Calculated properties

With LDA, we obtain for the (11-20) surface of CSi2 (P3m1) (4.8 Å film) (remark: doubtful: it includes the strain energy of another functional's geometry) a surface energy of 1.83 J/m².

Calculations on CuGaSSe (0 1 0) (Cc) (7.7 Å film) with SevenNet-0 (machine-learned potential) yield a surface energy of 0.36 J/m².

Calculations on ordered In0.4Ga0.6P (1 0 0) (Imm2) (4.0 Å film) with PBE yield a surface energy of 0.50 J/m².

With LDA, we obtain for TiNbRu2 (1 1 0) (P4/mmm) (6.5 Å film) (remark: doubtful: it includes the strain energy of another functional's geometry) a surface energy of 2.73 J/m².

With r2SCAN, we obtain for RuIr5 (0 1 0) (C2/m) (4.0 Å film) (remark: doubtful: it includes the strain energy of another functional's geometry) a surface energy of 3.08 J/m².

With SevenNet-l3i5 (machine-learned potential), we obtain for ordered W0.5Mo0.5Si2 (0 1 0) (P21/m) (9.0 Å film) a surface energy of 1.57 J/m².

With PBE+D4+U, we obtain for NaCl-type GdS (1 1 0) (9.8 Å film) (remark: not the ground state; doubtful: it includes the strain energy of another functional's geometry) a surface energy of 1.29 J/m².

With RPBE, we obtain for HgZnSSe (11-20) (P3m1) (6.1 Å film) (remark: doubtful: it includes the strain energy of another functional's geometry) a surface energy of 0.14 J/m².

With SevenNet-0 (machine-learned potential), we obtain for Ta2NbSi6 (0 0 1) (C222) (13.2 Å film) a surface energy of 1.56 J/m².

With PW91, we obtain for the (010) surface of Mo2GeSi3 (Amm2) (6.8 Å film) (remark: doubtful: it includes the strain energy of another functional's geometry) a surface energy of 1.98 J/m².

Calculations on the (110) surface of TaMo (Pm-3m) (9.0 Å film) with PBE (remark: doubtful: it includes the strain energy of another functional's geometry) yield a surface energy of 2.68 J/m².

With MACE-MPA-0 (machine-learned potential), we obtain for PtNiGeSi (0 1 0) (Pmc21) (11.8 Å film) a surface energy of 1.46 J/m².